Formula & System & Method & C-Co distance at the transition state (a bond that the reaction forms) [Å] & Al-Cl distance at the transition state (a bond that the reaction forms) [Å] & Al-C distance at the transition state (a bond that the reaction breaks) [Å] & Cl-Co distance at the transition state (a bond that the reaction breaks, shorter of two) [Å] & Cl-Co distance at the transition state (a bond that the reaction breaks, longer of two) [Å] & Lower bound on the transition state's imaginary frequency [cm-1] \\
\hline
(10-14) CoCl2 & ligand transfer Cl* + Al(CH3)3 → CH3* + AlCl(CH3)2, which hands CH3 to a top Co atom (originally bonded to 5 Cl), surface area of 1.49 nm² per cell & r²SCAN+rVV10 & 2.00 & 2.23 & 3.07 & 2.45 & 2.74 & 94 \\